formula  space group  case  functional  remark  result
α-quartz SiO2  P3221  C on Si's site next to Hf on Si's site, charge +1, spin 1/2, about C1 symmetry, nucleus: Si with 4 O at 1.61 to 1.62 Å, 3.94 Å from the atom with the most spin  HSE06  the isotropic part lacks core polarization  ²⁹Si Fermi contact term 1.08 MHz; ²⁹Si anisotropic hyperfine parameter b (with A∥ = a + 2b) -0.24 MHz
Ni<sub>2</sub>Al<sub>3</sub>  P-3m1, no. 164  N at an interstitial site, minimum-energy configuration, N uptake from N<sub>2</sub> gas  RPBE on rescaled r2SCAN geometries  not checked against measurements; the lowest interstitial has a host atom off its site, which may take a high barrier to reach; in the undisturbed crystal it would dissolve less, bind to vacancies more strongly and perhaps move faster  solution energy without ZPE correction 1.04 eV; zero-point-corrected dissolution energy (zero-point term from r²SCAN) 1.05 eV
bimolecular gas-phase addition step HCOOH + MoO<sub>2</sub>Br<sub>2</sub> → MoO(HCOO)(OH)Br<sub>2</sub>  -  -  transition-state theory with Eckart tunneling on r2SCAN-D4//ωB97X-D3(BJ)  not checked against measurements; may be far slower at low pressure  log10 of the bimolecular rate constant in cm³/(molecule·s) at 100 °C (high-pressure limit) -15.8; log10 of the bimolecular rate constant in cm³/(molecule·s) at 200 °C (high-pressure limit) -15.6; log10 of the bimolecular rate constant in cm³/(molecule·s) at 300 °C (high-pressure limit) -15.5; log10 of the bimolecular rate constant in cm³/(molecule·s) at 400 °C (high-pressure limit) -15.4
HfZrO4  Pc  F on O's site next to La on Hf's site, an ordered alloy, in its lowest form at each charge  DD-r2SCAN  the supercell may bias an open shell's anisotropy; not checked against measurements  lowest principal elastic dipole moment at charge -1 and E<sub>F</sub> = E<sub>v</sub> (positive sign: defect expands the lattice) 16.4 eV; elastic dipole P<sub>mid</sub> (intermediate eigenvalue, positive for outward expansion of the crystal), charge -1, E<sub>F</sub> = VBM 25.4 eV; maximum eigenvalue of the elastic dipole tensor P<sub>ij</sub> for q = -1 and E<sub>F</sub> = E<sub>VBM</sub> (positive = expansive) 29.7 eV
silicon (001) (clean, 2x1 reconstruction)  -  band of the wag of SiH2 bonded to C and Si (mixed with the umbrella of SiH3 bonded to Si; one mode per cell) at the reacting site after the step Si2H6(g) → Si2H5* + H* (at the two atoms of one dimer (bare Si and bare C)), 2.4 nm² supercell  r2SCAN+rVV10  not checked against measurements; the product may have lower forms  integrated IR absorption intensity per cell, polarised along the surface normal 22 km/mol
4H-SiC  P6<sub>3</sub>mc, no. 186  O–C defect pair (O<sub>C</sub>–C<sub>Si</sub>), 4H host, C-sublattice h site and Si-sublattice k site, +1 charge state, spin-1/2, near-Cs symmetry  HSE06  -  total net spin on carbon atoms 0.73 electrons; total net spin on oxygen atoms 0.02 electrons; total net spin on silicon atoms 0.25 electrons
beta-Si<sub>3</sub>N<sub>4</sub>  -  Ti–C defect pair (Ti<sub>Si</sub>–C<sub>Si</sub>), charge 0, atom: Ti with 4 N at 1.88 to 1.92 Å, part of the defect  HSE06 ΔSCF on r2SCAN geometries  such values missed their lab check, which had only other elements  Ti 2p core-level binding energy shift relative to substitutional Ti on the Si site in charge state 0 0.00 eV
gas-phase ion-pair formation e⁻ + SnCl2(NMe2)2 → SnCl2(NMe2)⁻ + NMe2⁺ (rearranged) + e⁻  -  -  ωB97M-V//ωB97X-D3(BJ)  not checked against measurements  thermodynamic energy threshold E<sub>thr</sub> at 0 K 4.77 eV